[ωB97M-V/SMD//B3LYP-D4] NH3-promoted aqueous-phase hydrolysis of the Ge-O linkage in the Ge(OH)3-OGe(OH)3 cluster representing GeO2, 3 further explicit waters, etchant at 1 mol/L, associative path (remark: this method missed its lab check): electronic energy of the reactant complex relative to the separated reactants = -78.4 kJ/mol, electronic energy of the first transition state relative to the separated reactants (Ge-O forms and H transfer) = -61.1 kJ/mol, electronic energy of the intermediate relative to the separated reactants (adduct) = -92.1 kJ/mol, electronic energy of the second transition state relative to the separated reactants (Ge-O breaks) = -55.5 kJ/mol, electronic energy of the product complex relative to the separated reactants = -65.0 kJ/mol
[ωB97M-V/SMD//B3LYP-D4] aqueous cleavage of the Hf-O bond of Hf(OH)3-OAl(OH)2(H2O) (a cluster model of doped or mixed HfO2) by water, 3 further explicit waters, in pure water, hydrolysis (remark: this method missed its lab check; includes the metal's uptake of water; the metal may hold too few waters; forms with a further bridge, which can be much lower, were left out): electronic energy of the reactant complex relative to the separated reactants = -141.8 kJ/mol, electronic energy of the transition state relative to the separated reactants (Hf-O breaks) = -83.8 kJ/mol, electronic energy of the product complex relative to the separated reactants = -128.1 kJ/mol
[ωB97M-V/SMD//B3LYP-D4] etch reaction in which HF in water breaks the Zn-O bond of Zn(OH)(H2O)2-OZn(OH)(H2O)2 (a cluster mimicking IGZO, ITO or another oxide of In, Ga, Zn or Sn), 3 further explicit waters, etchant at 1 mol/L, a path on which the metal first binds the new group (remark: this method missed its lab check; includes the metal's uptake of water; the metal may hold too few waters; forms with a further bridge, which can be much lower, were left out): electronic energy of the reactant complex relative to the separated reactants = -106.8 kJ/mol, electronic energy of the first transition state relative to the separated reactants (Zn-F forms) = -86.8 kJ/mol, electronic energy of the intermediate relative to the separated reactants (with the bond whole and a new group other than water on the metal) = -110.4 kJ/mol, electronic energy of the second transition state relative to the separated reactants (Zn-O breaks) = -76.6 kJ/mol, electronic energy of the product complex relative to the separated reactants = -91.3 kJ/mol
[ωB97M-V/SMD//B3LYP-D4] reaction of Si(NH2)(OH)2-N(SiH3)2 (SiN cluster model) with liquid water to break the Si-N bond, 3 further explicit waters, in pure water, associative path (remark: this method missed its lab check): electronic energy of the reactant complex relative to the separated reactants = -38.6 kJ/mol, electronic energy of the first transition state relative to the separated reactants (Si-O forms and 2 H transfers) = 17.6 kJ/mol, electronic energy of the first intermediate relative to the separated reactants (adduct) = -58.9 kJ/mol, electronic energy of the second transition state relative to the separated reactants (H transfer) = -0.1 kJ/mol, electronic energy of the second intermediate relative to the separated reactants (adduct) = -2.0 kJ/mol, electronic energy of the third transition state relative to the separated reactants (Si-N breaks and H transfer) = 3.2 kJ/mol
[ωB97M-V/SMD//B3LYP-D4] the aqueous cleavage of the Ge-Si bond of Ge(GeH3)2(OH)-SiH3 (a cluster model of SiGe) by water, 3 further explicit waters, in pure water, direct path with no adduct (remark: this method missed its lab check): electronic energy of the reactant complex relative to the separated reactants = -35.2 kJ/mol, electronic energy of the transition state relative to the separated reactants (Ge-O forms, Ge-Si breaks and H transfer) = 122.3 kJ/mol, electronic energy of the product complex relative to the separated reactants = -40.3 kJ/mol
[ωB97M-V/SMD//B3LYP-D4] aqueous cleavage of the Si-O bond of Si(OH)F2-OSiH3 (a cluster model of SiO2) by water (helped by acetic acid), 3 further explicit waters, etchant at 1 mol/L, associative path (remark: this method missed its lab check): electronic energy of the reactant complex relative to the separated reactants = -42.0 kJ/mol, electronic energy of the first transition state relative to the separated reactants (Si-O forms) = -33.1 kJ/mol, electronic energy of the first intermediate relative to the separated reactants (adduct) = -46.4 kJ/mol, electronic energy of the second transition state relative to the separated reactants (2 H transfers) = -21.7 kJ/mol, electronic energy of the second intermediate relative to the separated reactants (adduct) = -43.6 kJ/mol, electronic energy of the third transition state relative to the separated reactants (H transfer) = -19.7 kJ/mol
[ωB97M-V/SMD//B3LYP-D4] the aqueous cleavage of the Si-O bond of Si(CH3)3-OSi(OH)3 (a cluster model of a silylated oxide or low-k film) by OH⁻ with N(CH3)4⁺, 3 further explicit waters, etchant at 1 mol/L, its parts already together, associative path (remark: this method missed its lab check): electronic energy of the reactant complex relative to the separated reactants = -92.5 kJ/mol, electronic energy of the first transition state relative to the separated reactants (Si-O forms) = -0.2 kJ/mol, electronic energy of the intermediate relative to the separated reactants (adduct) = -21.9 kJ/mol, electronic energy of the second transition state relative to the separated reactants (Si-O breaks) = -12.1 kJ/mol, electronic energy of the product complex relative to the separated reactants = -81.1 kJ/mol
[ωB97M-V/SMD//B3LYP-D4] aqueous cleavage of the Si-Si bond of SiH3-SiH3 (a cluster model of silicon) by acid hydrolysis with H3O⁺, 3 further explicit waters, etchant at 1 mol/L, direct path with no adduct (remark: this method missed its lab check; probably too high, as the hydronium must stay beside the bond): electronic energy of the reactant complex relative to the separated reactants = -16.1 kJ/mol, electronic energy of the transition state relative to the separated reactants (Si-O forms, Si-Si breaks and 2 H transfers) = 122.6 kJ/mol, electronic energy of the product complex relative to the separated reactants = -79.4 kJ/mol
[ωB97M-V/SMD//B3LYP-D4] the aqueous cleavage of the Si-Si bond of Si(SiH3)F2-SiH3 (a cluster model of silicon) by F⁻ with NH4⁺, 3 further explicit waters, etchant at 1 mol/L, its parts already together, associative path (remark: this method missed its lab check): electronic energy of the reactant complex relative to the separated reactants = -39.5 kJ/mol, electronic energy of the first intermediate relative to the separated reactants (adduct) = -76.4 kJ/mol, electronic energy of the second transition state relative to the separated reactants (Si-O forms and Si-Si breaks) = -11.0 kJ/mol, electronic energy of the second intermediate relative to the separated reactants (with the bond broken and a new group on the center) = -14.1 kJ/mol, electronic energy of the third transition state relative to the separated reactants (2 H transfers) = -8.0 kJ/mol, electronic energy of the product complex relative to the separated reactants = -187.4 kJ/mol
[ωB97M-V/SMD//B3LYP-D4] the aqueous cleavage of the Si-N bond of Si(OH)3-N(SiH3)2 (a cluster model of silicon nitride) by HF with acetic acid, 3 further explicit waters, etchant at 1 mol/L, its parts already together, associative path (remark: this method missed its lab check): electronic energy of the reactant complex relative to the separated reactants = -53.0 kJ/mol, electronic energy of the first transition state relative to the separated reactants (Si-F forms) = -19.5 kJ/mol, electronic energy of the first intermediate relative to the separated reactants (adduct) = -46.0 kJ/mol, electronic energy of the second transition state relative to the separated reactants (2 H transfers) = -12.1 kJ/mol, electronic energy of the second intermediate relative to the separated reactants (adduct) = -63.8 kJ/mol, electronic energy of the third transition state relative to the separated reactants (Si-N breaks) = -52.6 kJ/mol
[ωB97M-V/SMD//B3LYP-D4] the aqueous cleavage of the In-P bond of InCl2(H2O)-PH2 (a cluster model of InP) by acid hydrolysis with H3O⁺, 3 further explicit waters, etchant at 1 mol/L, hydrolysis (remark: this method missed its lab check; includes the metal's uptake of water; the metal may hold too few waters): electronic energy of the reactant complex relative to the separated reactants = -42.7 kJ/mol, electronic energy of the first transition state relative to the separated reactants (H transfer) = 13.5 kJ/mol, electronic energy of the intermediate relative to the separated reactants (with the bond whole and no new group other than water on the metal) = -68.9 kJ/mol, electronic energy of the second transition state relative to the separated reactants (In-P breaks) = -47.7 kJ/mol, electronic energy of the product complex relative to the separated reactants = -61.7 kJ/mol
[ωB97M-V/SMD//B3LYP-D4] aqueous oxidation of the Si-H bond of Si(OH)-H on an edge of a ten-atom cage cut from silicon and capped with H, as on a (100) face (a cluster model of silicon) by HO2⁻, 3 further explicit waters, etchant at 1 mol/L, multistep oxidation (remark: this method missed its lab check): electronic energy of the reactant complex relative to the separated reactants = -75.9 kJ/mol, electronic energy of the first transition state relative to the separated reactants (Si-O forms) = -53.1 kJ/mol, electronic energy of the intermediate relative to the separated reactants (adduct) = -71.8 kJ/mol, electronic energy of the product complex relative to the separated reactants = -514.6 kJ/mol
[ωB97M-V/SMD//B3LYP-D4] aqueous cleavage of the Ge-O bond of Ge(OH)3-OSiH3 (a cluster model of SiGe's oxide) by NH2OH (by its O), 3 further explicit waters, etchant at 1 mol/L, associative path (remark: this method missed its lab check): electronic energy of the reactant complex relative to the separated reactants = -45.3 kJ/mol, electronic energy of the first transition state relative to the separated reactants (Ge-O forms) = -30.0 kJ/mol, electronic energy of the intermediate relative to the separated reactants (adduct) = -64.4 kJ/mol, electronic energy of the second transition state relative to the separated reactants (Ge-O breaks and H transfer) = 0.3 kJ/mol, electronic energy of the product complex relative to the separated reactants = -47.2 kJ/mol
[ωB97M-V/SMD//B3LYP-D4] H3PO4 attack on cluster-modeled low-k organosilicate (SiF3-CH3) in water with Si-C bond rupture, 3 further explicit waters, etchant at 1 mol/L, associative path (remark: this method missed its lab check): electronic energy of the reactant complex relative to the separated reactants = -19.6 kJ/mol, electronic energy of the first transition state relative to the separated reactants (Si-O forms) = -19.3 kJ/mol, electronic energy of the intermediate relative to the separated reactants (adduct) = -28.5 kJ/mol, electronic energy of the second transition state relative to the separated reactants (Si-O forms, Si-C breaks and H transfer) = 99.8 kJ/mol, electronic energy of the product complex relative to the separated reactants = -102.9 kJ/mol
[ωB97M-V/SMD//B3LYP-D4] the aqueous cleavage of the Si-N bond of Si(NH2)2F-NHSiH3 (a cluster model of silicon nitride) by water, 1 further explicit water, in pure water, associative path (remark: this method missed its lab check): electronic energy of the reactant complex relative to the separated reactants = -29.2 kJ/mol, electronic energy of the first transition state relative to the separated reactants (Si-O forms and 2 H transfers) = 25.3 kJ/mol, electronic energy of the first intermediate relative to the separated reactants (adduct) = -88.4 kJ/mol, electronic energy of the second transition state relative to the separated reactants (H transfer) = -16.9 kJ/mol, electronic energy of the second intermediate relative to the separated reactants (adduct) = -18.3 kJ/mol, electronic energy of the third transition state relative to the separated reactants (H transfer) = -18.0 kJ/mol
[ωB97M-V/SMD//B3LYP-D4] aqueous cleavage of the Si-O bond of Si(OSi(OH)3)2F-OSi(OH)3 (a cluster model of SiO2) by HF, 3 further explicit waters, etchant at 1 mol/L, associative path (remark: this method missed its lab check): electronic energy of the reactant complex relative to the separated reactants = -57.0 kJ/mol, electronic energy of the first transition state relative to the separated reactants (Si-F forms and H transfer) = -13.9 kJ/mol, electronic energy of the first intermediate relative to the separated reactants (adduct) = -32.9 kJ/mol, electronic energy of the second transition state relative to the separated reactants (H transfer) = -14.1 kJ/mol, electronic energy of the second intermediate relative to the separated reactants (adduct) = -31.0 kJ/mol, electronic energy of the third transition state relative to the separated reactants (Si-O breaks) = -30.8 kJ/mol
[ωB97M-V/SMD//B3LYP-D4] the aqueous cleavage of the Si-N bond of SiF3-NHSiH3 (a cluster model of silicon nitride) by HF2⁻, 3 further explicit waters, etchant at 1 mol/L, associative path (remark: this method missed its lab check): electronic energy of the reactant complex relative to the separated reactants = -32.2 kJ/mol, electronic energy of the first intermediate relative to the separated reactants (adduct) = -85.4 kJ/mol, electronic energy of the second transition state relative to the separated reactants (H transfer) = -75.5 kJ/mol, electronic energy of the second intermediate relative to the separated reactants (adduct) = -74.0 kJ/mol, electronic energy of the third transition state relative to the separated reactants (Si-O forms) = -74.8 kJ/mol, electronic energy of the third intermediate relative to the separated reactants (adduct) = -129.8 kJ/mol
[ωB97M-V/SMD//B3LYP-D4] aqueous cleavage of the Si-N bond of Si(OH)3-NH2 (a cluster model of silicon nitride) by acetic acid, 3 further explicit waters, etchant at 1 mol/L, associative path (remark: this method missed its lab check): electronic energy of the reactant complex relative to the separated reactants = -58.5 kJ/mol, electronic energy of the first transition state relative to the separated reactants (Si-O forms) = -45.1 kJ/mol, electronic energy of the intermediate relative to the separated reactants (adduct) = -93.8 kJ/mol, electronic energy of the second transition state relative to the separated reactants (Si-N breaks) = -52.6 kJ/mol, electronic energy of the product complex relative to the separated reactants = -81.8 kJ/mol
[ωB97M-V/SMD//B3LYP-D4] H2PO4⁻-mediated Si–N bond breaking in the Si(NH2)2(OH)-NHSiH3 cluster model of silicon nitride in water, 3 further explicit waters, etchant at 1 mol/L, associative path (remark: this method missed its lab check): electronic energy of the reactant complex relative to the separated reactants = -58.2 kJ/mol, electronic energy of the first transition state relative to the separated reactants (Si-O forms and H transfer) = -25.4 kJ/mol, electronic energy of the first intermediate relative to the separated reactants (adduct) = -105.5 kJ/mol, electronic energy of the second transition state relative to the separated reactants (H transfer) = -64.7 kJ/mol, electronic energy of the second intermediate relative to the separated reactants (adduct) = -92.6 kJ/mol, electronic energy of the product complex relative to the separated reactants = -83.7 kJ/mol
[ωB97M-V/SMD//B3LYP-D4] OH⁻-induced Si–N bond scission at the Si(NH2)2-NH unit of the silicon nitride model ring Si(NH2)2NH(SiH2NH)2 in water, 3 further explicit waters, etchant at 1 mol/L, associative path (remark: this method missed its lab check): electronic energy of the reactant complex relative to the separated reactants = -37.3 kJ/mol, electronic energy of the first transition state relative to the separated reactants (Si-O forms) = -12.8 kJ/mol, electronic energy of the first intermediate relative to the separated reactants (adduct) = -50.8 kJ/mol, electronic energy of the second transition state relative to the separated reactants (H transfer) = -28.2 kJ/mol, electronic energy of the second intermediate relative to the separated reactants (adduct) = -60.3 kJ/mol, electronic energy of the third transition state relative to the separated reactants (H transfer) = -10.2 kJ/mol
[ωB97M-V/SMD//B3LYP-D4] the aqueous cleavage of the Si-O bond of Si(OH)F2-OSiH3 (a cluster model of SiO2) by HF with H3O⁺, 3 further explicit waters, etchant at 1 mol/L, its parts already together, associative path (remark: this method missed its lab check): electronic energy of the reactant complex relative to the separated reactants = -37.1 kJ/mol, electronic energy of the first transition state relative to the separated reactants (Si-F forms and H transfer) = -24.6 kJ/mol, electronic energy of the first intermediate relative to the separated reactants (adduct) = -52.3 kJ/mol, electronic energy of the second transition state relative to the separated reactants (H transfer) = -23.4 kJ/mol, electronic energy of the second intermediate relative to the separated reactants (adduct) = -42.4 kJ/mol, electronic energy of the third transition state relative to the separated reactants (Si-O breaks) = -36.4 kJ/mol
[ωB97M-V/SMD//B3LYP-D4] rupture of the Si–O linkage in an anionic cluster model of borosilicate glass, SiF3-OB(OH)3⁻, by H3PO4 with water as solvent, 3 further explicit waters, etchant at 1 mol/L, associative path (remark: this method missed its lab check): electronic energy of the reactant complex relative to the separated reactants = -73.0 kJ/mol, electronic energy of the first transition state relative to the separated reactants (Si-O forms) = -61.8 kJ/mol, electronic energy of the first intermediate relative to the separated reactants (adduct) = -80.7 kJ/mol, electronic energy of the second transition state relative to the separated reactants (H transfer) = -53.0 kJ/mol, electronic energy of the second intermediate relative to the separated reactants (adduct) = -68.9 kJ/mol, electronic energy of the third transition state relative to the separated reactants (Si-O forms) = -57.4 kJ/mol
[ωB97M-V/SMD//B3LYP-D4] HF-promoted aqueous-phase hydrolysis of the Ge-Si linkage in the GeH2(SiH3)-SiH3 cluster representing SiGe, 3 further explicit waters, etchant at 1 mol/L, direct path with no adduct (remark: this method missed its lab check): electronic energy of the reactant complex relative to the separated reactants = -22.9 kJ/mol, electronic energy of the transition state relative to the separated reactants (Si-F forms, Ge-O forms, Ge-Si breaks and H transfer) = 140.6 kJ/mol, electronic energy of the product complex relative to the separated reactants = -12.0 kJ/mol
[ωB97M-V/SMD//B3LYP-D4] the aqueous oxidation of the Al-Sb bond of Al(OH)2(H2O)-SbH2 (a cluster model of AlSb) by H2O2, 3 further explicit waters, etchant at 1 mol/L, multistep oxidation (remark: this method missed its lab check; includes the metal's uptake of water; the metal may hold too few waters): electronic energy of the reactant complex relative to the separated reactants = -68.2 kJ/mol, electronic energy of the first transition state relative to the separated reactants (Al-O forms) = -53.1 kJ/mol, electronic energy of the first intermediate relative to the separated reactants (with the bond whole and a new group other than water on the metal) = -62.6 kJ/mol, electronic energy of the second transition state relative to the separated reactants (3 H transfers) = -30.1 kJ/mol, electronic energy of the second intermediate relative to the separated reactants (with the bond whole and a new group other than water on the metal) = -59.7 kJ/mol, electronic energy of the third transition state relative to the separated reactants (Sb-O forms, Al-Sb breaks, O-O breaks and H transfer) = -24.5 kJ/mol
[ωB97M-V/SMD//B3LYP-D4] In-As bond breaking by HCl(aq) in InAs modeled as an InCl2(H2O)-AsH2 cluster, 3 further explicit waters, etchant at 1 mol/L, its parts already together, a path on which the metal first binds the new group (remark: this method missed its lab check; includes the metal's uptake of water; the metal may hold too few waters): electronic energy of the reactant complex relative to the separated reactants = -46.3 kJ/mol, electronic energy of the first transition state relative to the separated reactants (In-Cl forms) = -38.7 kJ/mol, electronic energy of the first intermediate relative to the separated reactants (with the bond whole and a new group other than water on the metal) = -73.4 kJ/mol, electronic energy of the second transition state relative to the separated reactants (H transfer) = -11.3 kJ/mol, electronic energy of the second intermediate relative to the separated reactants (with the bond whole and a new group other than water on the metal) = -67.5 kJ/mol, electronic energy of the product complex relative to the separated reactants = -51.6 kJ/mol
[ωB97M-V/SMD//B3LYP-D4] the aqueous cleavage of the Ge-Si bond of Ge(GeH3)2(OH)-SiH3 (a cluster model of SiGe) by F⁻, 3 further explicit waters, etchant at 1 mol/L, direct path with no adduct (remark: this method missed its lab check): electronic energy of the reactant complex relative to the separated reactants = -44.3 kJ/mol, electronic energy of the intermediate relative to the separated reactants (with the bond broken and a new group on the center) = 71.0 kJ/mol, electronic energy of the second transition state relative to the separated reactants (H transfer) = 87.8 kJ/mol, electronic energy of the product complex relative to the separated reactants = -11.9 kJ/mol
[ωB97M-V/SMD//B3LYP-D4] the aqueous cleavage of the Si-O bond of Si(CH2CH2CF3)(OH)2-OSiH3 (a cluster model of a low-k film or a silane's monolayer) by F⁻, 3 further explicit waters, etchant at 1 mol/L, associative path (remark: this method missed its lab check): electronic energy of the reactant complex relative to the separated reactants = -60.3 kJ/mol, electronic energy of the first transition state relative to the separated reactants (Si-F forms) = -40.8 kJ/mol, electronic energy of the intermediate relative to the separated reactants (adduct) = -47.8 kJ/mol, electronic energy of the second transition state relative to the separated reactants (Si-O breaks) = -22.0 kJ/mol, electronic energy of the product complex relative to the separated reactants = -39.2 kJ/mol
[ωB97M-V/SMD//B3LYP-D4] aqueous cleavage of the Si-O bond of Si(CH2NH2)(OH)2-OSiH3 (a cluster model of a low-k film or a silane's monolayer) by HF with H3O⁺, 3 further explicit waters, etchant at 1 mol/L, its parts already together, associative path (remark: this method missed its lab check): electronic energy of the reactant complex relative to the separated reactants = -139.1 kJ/mol, electronic energy of the first transition state relative to the separated reactants (Si-F forms) = -119.6 kJ/mol, electronic energy of the first intermediate relative to the separated reactants (adduct) = -137.4 kJ/mol, electronic energy of the second transition state relative to the separated reactants (H transfer) = -128.6 kJ/mol, electronic energy of the second intermediate relative to the separated reactants (adduct) = -132.2 kJ/mol, electronic energy of the third transition state relative to the separated reactants (Si-O breaks) = -130.3 kJ/mol
[ωB97M-V/SMD//B3LYP-D4] aqueous cleavage of the Si-O bond of Si(OSi(OH)3)2(OH)-OSi(OH)3 (a cluster model of SiO2) by HF2⁻, 3 further explicit waters, etchant at 1 mol/L, associative path (remark: this method missed its lab check): electronic energy of the reactant complex relative to the separated reactants = -87.7 kJ/mol, electronic energy of the first transition state relative to the separated reactants (Si-F forms and H transfer) = -39.7 kJ/mol, electronic energy of the intermediate relative to the separated reactants (adduct) = -65.0 kJ/mol, electronic energy of the second transition state relative to the separated reactants (Si-O breaks and H transfer) = -45.7 kJ/mol, electronic energy of the product complex relative to the separated reactants = -79.9 kJ/mol
[ωB97M-V/SMD//B3LYP-D4] hydrolytic cleavage of the Si–H bond in Si(SiH3)(OH)2-H (a cluster representing silicon) in liquid water, 3 further explicit waters, in pure water, associative path (remark: this method missed its lab check): electronic energy of the reactant complex relative to the separated reactants = -40.5 kJ/mol, electronic energy of the first transition state relative to the separated reactants (Si-O forms and 2 H transfers) = 36.9 kJ/mol, electronic energy of the intermediate relative to the separated reactants (adduct) = 29.8 kJ/mol, electronic energy of the second transition state relative to the separated reactants (Si-H breaks and H transfer) = 51.3 kJ/mol, electronic energy of the product complex relative to the separated reactants = -100.5 kJ/mol
[ωB97M-V/SMD//B3LYP-D4] aqueous cleavage of the Ti-N bond of Ti(NH2)3-NHTi(NH2)3 (a cluster model of a nitrogen-rich nitride of Ti) by H3PO4, 3 further explicit waters, etchant at 1 mol/L, a path on which the metal first binds the new group (remark: this method missed its lab check; includes the metal's uptake of water; the metal may hold too few waters; forms with a further bridge, which can be much lower, were left out): electronic energy of the reactant complex relative to the separated reactants = -500.7 kJ/mol, electronic energy of the first transition state relative to the separated reactants (Ti-O forms) = -501.4 kJ/mol, electronic energy of the intermediate relative to the separated reactants (with the bond whole and a new group other than water on the metal) = -569.1 kJ/mol, electronic energy of the product complex relative to the separated reactants = -671.5 kJ/mol
[ωB97M-V/SMD//B3LYP-D4] aqueous Si-O scission with HF2⁻ as the etching species (SiF3-OSi(OH)2F cluster for SiO2), 3 further explicit waters, etchant at 1 mol/L, associative path (remark: this method missed its lab check): electronic energy of the reactant complex relative to the separated reactants = -69.3 kJ/mol, electronic energy of the first transition state relative to the separated reactants (Si-F forms and H transfer) = -68.1 kJ/mol, electronic energy of the first intermediate relative to the separated reactants (adduct) = -115.7 kJ/mol, electronic energy of the second transition state relative to the separated reactants (Si-F forms and H transfer) = -97.2 kJ/mol, electronic energy of the second intermediate relative to the separated reactants (adduct) = -128.5 kJ/mol, electronic energy of the third transition state relative to the separated reactants (H transfer) = -130.7 kJ/mol